Task: estimate the RPBE-D3//r²SCAN+rVV10 result for WF6 adsorbate on hexagonal La2O3(0001) bearing 10.0 OH per nm² from hydroxylation (molecular adsorption, coverage 0.83 nm⁻²) (remark: not checked against measurements; partly dissociated, with a bond stretched by over 18%; one of several forms of this termination; the surface is metastable, as it has a lower form; a bond of the surface opens).
Answer: electronic adsorption energy ΔE_ads, exothermic negative -2.76 eV

Task: estimate the RPBE//rev-vdW-DF2 result for the Si-terminated MoSi2(10-11) slab (hexagonal bulk structure) with SiCl2N(CH3)2 adsorbed (remark: the same calculation in rev-vdW-DF2 missed its lab check).
Answer: E_form relative to CH4, NH3, SiH4, HCl and H2 gases 0.55 eV

Q: What does r2SCAN meta-GGA give for a Ga atom (bonded to 4 O; 3.69 Å from the defect) at an O vacancy (charge +2; the missing O was bonded to 2 Ga and 2 Zn; nearest metals Zn at 1.8 Å, Zn at 2.5 Å, Ga at 2.5 Å, Ga at 2.6 Å and Zn at 3.5 Å) in amorphous InGaZnO4 of low density (5.24 g/cm³) (remark: such values missed their lab check; a learned potential made the glass; includes a lasting rearrangement of the glass; the sign means little, as η is near 1)?
A: The C_Q (e²qQ/h) of ⁷¹Ga is 14.9 MHz and the quadrupolar asymmetry is 0.98.

Task: estimate the rev-vdW-DF2 result for the band of the torsion of BH2 bonded to Si (one mode per cell) at the reacting site after the step BH3(g) → BH2* + H* (at the two atoms of one dimer (bare Si and bare Si)) on bare silicon (001) surface with a 2×1 reconstruction (cell covering 2.4 square nanometres) (remark: not checked against measurements; the product may have lower forms).
Answer: IR intensity per cell with the field normal to the surface 0.0 km/mol

Task: estimate the CCSD(T)//ωB97X-D3(BJ) result for the gas-phase dissociative ionization e⁻ + NsBu2 → CH3CH2CH(CH3)NC(CH3)CH2CH3 + H⁺ + 2 e⁻ (parent molecule: di-sec-butylaminyl radical) (remark: not checked against measurements).
Answer: thermochemical threshold Eth(0 K) 14.79 eV

Task: estimate the LDA on r²SCAN+rVV10 geometries result for a shorted capacitor of wurtzite Al0.67Sc0.33N (0001) between Ti-ended TiN(111) electrodes (10 cation planes thick, ordered alloy with zigzag chains of the rarer cation, rock-salt TiN strained to fit the film, abrupt single-domain model) (remark: the same calculation in r2SCAN+rVV10 missed its lab check; the electrode is strained by up to 5.6%; includes any change in the interface's bonding).
Answer: ΔφBn on switching P from pointing toward the electrode to pointing away from it -0.95 eV

Task: estimate the HSE06 on r²SCAN+rVV10 geometries result for Pca2₁ Hf0.5Zr0.5O2 with 3.12% Te on the cation sites (σ = 0, Zr16Hf15TeO64 SQS (one configuration), homogeneous P reversal through Pbcm, O anions traversing the metal planes) (remark: not checked against measurements).
Answer: energy barrier for polarization reversal 184.0 meV per formula unit

Q: What does ωB97X-D3(BJ) give for gaseous GaMe3(NHMe2) (name: (dimethylamine)trimethylgallium)?
A: The centre-to-ligand Ga–C distance is 1.996 angstrom, the Ga–N distance is 2.160 angstrom, the minimum C-Ga-C angle is 116 deg, the ∠(C–Ga–C)_max is 118 deg, the θ_min(C–Ga–N) is 99 deg and the maximum bond angle θ(C-Ga-N) is 101 deg.

Q: What does r2SCAN meta-GGA give for the Cu-Cu contact between fcc (111) faces with interfacial Si at 3 at/nm² (bottom-up stacking order, aligned close-packed rows, the two electrodes twinned with respect to each other) (remark: an idealized interface)?
A: The mean Bader net charge q of the Si atoms in the interfacial layer is 0.08 e and the nearest-neighbour Si–Cu spacing (minimum) is 2.52 angstrom.

Task: estimate the r2SCAN meta-GGA result for an ordered alloy with Si on 1 of 8 Ge sites in Ge (Fd-3m) (neutral Ge7Si cell of symmetry P-43m, in shear on (111) along [11-2], other stresses relaxed).
Answer: relative volume change at 21% shear strain -0.7 %, relative volume change at 24.5% shear strain -1.2 %, relative volume change at 28% shear strain -1.9 %, relative volume change at 29.8% shear strain -2.1 %, relative volume change at 31.5% shear strain -2.3 % and relative volume change at 33.2% shear strain -2.6 %

Q: What does r2SCAN meta-GGA give for tetragonal (P42/nmc) ZrO2 co-doped with 3.12 at.% Zn and 3.12 at.% W (cation basis) (zero stress, one Zr30ZnWO64 special quasirandom structure (SQS)) (remark: not checked against measurements)?
A: The mean electronic dielectric constant is 5.06.

Task: estimate the r2SCAN meta-GGA result for RhPb2 (I4/mcm) (r2SCAN structure).
Answer: resistivity–mean free path product for transport along a, constant-λ approximation 14.1 ×10⁻¹⁶ Ω m², product of bulk resistivity and electron mean free path for current along c, with constant mean free path 20.2 ×10⁻¹⁶ Ω m² and ρ×λ figure of merit (constant mean free path, from the isotropic average of the conductivity tensor) 15.7 ×10⁻¹⁶ Ω m²